Computed values

Formula, Space group, Case, Method, Remark, Result
AgF6Mn, R-3, -, PBEsol, doubtful, maximum local spin moment 2.252 Bohr magnetons
GeIr2Zn, P4/mmm, -, SevenNet-0 (machine-learned potential), without LO-TO splitting, highest-frequency Γ mode without LO–TO splitting 210 cm^-1
C3VZr2, P-3m1, -, r2SCAN, -, product of resistivity and electron mean free path along the c direction 12.55 10⁻¹⁶ Ω m²
ScW5, P2/m, -, r2SCAN+SOC, -, DOS near EF (about ±0.4 eV) 0.614 states/eV per atom
Al2Ir2NiPt, P4mm, -, PET-OMat-S (machine-learned potential), -, K0 218 GPa
InN2Sc, I4_1/amd, -, HSE06, -, calculated VBM–CBM gap 2.45 eV
Ag4Te4Ti, I-42m, -3% isotropic strain within the (110) plane, PBEsol, doubtful, static εr 12.4
LaYTl2Te3S, Pm, -, r2SCAN, -, mean electronic dielectric constant ε∞ 7.872; long-wavelength index of refraction (isotropic average) 2.806
Ga2In2PSb3, Cm, -, r2SCAN, doubtful: the gap is so narrow that the bands may be inverted, me* 0.03 mₑ
Hf2V2C3N, Pmmm, -, PBEsol, -, formation energy per atom -0.84 eV/atom
BaAuSi2P3, P21/m, -, AM05, -, cell volume per atom 22.7 Å3/atom
CuPd2Zn, C2/m, -, PET-OMat-S (machine-learned potential), without LO-TO splitting, highest-frequency Γ mode without LO–TO splitting 235 cm^-1
Cl6Cs2GeZn, Fm-3m, -, vdW-DF3-opt1, -, me* 0.30 mₑ
InPdSrZn2, Imm2, -, r2SCAN, -, cell volume per atom 21.8 Å3/atom
Al4N3Sb, Pm, -, PBEsol, -, formation energy per atom -0.73 eV/atom
Al2B2GaN5, R3m, "under biaxial strain of -2.25% in the (0001) plane, other dimensions fixed", HSE06, -, calculated VBM–CBM gap 3.53 eV
RbLi2Sb, R-3m, -, PBEsol+D3(BJ), -, lowest zone-center optical phonon frequency (negative if imaginary) 56.39 cm^-1
MgSSeSr, R3m, -, LC-ωPBE, -, calculated VBM–CBM gap 8.11 eV
Al2As2Ga3Sb3, R3m, -, SCAN+rVV10, -, formation energy per atom -0.27 eV/atom
Bi2SSb2SeTe4, Cm, -, rVV10, -, formation energy per atom -0.22 eV/atom
HfNiRuZn, Pmmm, -, r2SCAN, -, DOS near EF (about ±0.2 eV) 0.207 states/eV per atom; mean Fermi velocity ⟨vF⟩ 4.392 10⁵ m/s; Drude plasma energy ħω_p averaged over directions 3.081 eV; direction-averaged ρλ 29.09 10⁻¹⁶ Ω m²
Au3SbSe4, I-42m, -, HSE06, -, formation energy per atom 0.01 eV/atom
AlPdTiZn, F-43m, -, HSE03+SOC, -, calculated VBM–CBM gap 0.00 eV
lithium indium oxide, R-3m, -, CAM-B3LYP, -, cell volume per atom 10.9 Å3/atom